Calculations on an ordered monolayer of the carboxylic acid C3H6O2 (R-COOH → RCOO* + ½ H2, R = ethyl) on bare Cu(111) (5.21 molecules per nm², 2 per cell) with rev-vdW-DF2 (remark: not checked against measurements) yield a SAM formation energy per molecule vs the unfunctionalized surface and gas-phase precursor (negative if exothermic) of -0.70 eV, a SAM formation energy per area vs the unfunctionalized surface and gas-phase precursor (favorable when negative) of -3.7 eV/nm² and a work function of the surface without the monolayer of 5.07 eV. Calculations on an ordered monolayer of the sulfonic acid C4H10O3S (R-SO3H → RSO3* + ½ H2, R = butyl) on adsorbate-free W(110) surface (4.72 molecules/nm², 1 per cell) with rev-vdW-DF2 (remark: not checked against measurements) yield a SAM formation energy per molecule vs the unfunctionalized surface and gas-phase precursor (negative if exothermic) of -2.75 eV, a SAM formation energy per area vs the unfunctionalized surface and gas-phase precursor (favorable when negative) of -13.0 eV/nm² and a work function of the surface without the monolayer of 5.09 eV. Calculations on an ordered monolayer of the amine C4H11N (R-NH2 → RNH2*, R = butyl) on clean alpha-Al2O3 (0001) (3.41 molecules/nm², 2 per cell) with r2SCAN+rVV10 on rev-vdW-DF2 geometries (remark: not checked against measurements) yield a SAM formation energy per molecule vs the unfunctionalized surface and gas-phase precursor (negative if exothermic) of -2.17 eV. Calculations on an ordered monolayer of the thiol C10H5F17S (R-SH → RS* + H*, R = 1H,1H,2H,2H-perfluorodecyl, H* on a surface anion) on bare monoclinic HfO2(-111) substrate (2.29 molecules/nm², 1 per cell) with r2SCAN+rVV10 on rev-vdW-DF2 geometries (remark: not checked against measurements) yield a SAM formation energy per molecule vs the unfunctionalized surface and gas-phase precursor (negative if exothermic) of -2.58 eV.